Calculated properties

Rb$_3$Al$_2$NO$_2$F$_{10}$ in #25 by r²SCAN => V/N 15.6 Å3/atom
WV$_2$O$_7$ in #4 by r2SCAN+U+rVV10 => V/N 10.5 Å3/atom
TiGaSc$_2$O$_6$ in #148 by HSE06 => V/N 12.7 Å3/atom
W$_2$BeMgN$_4$ in #160 by r²SCAN => V/N 9.3 Å3/atom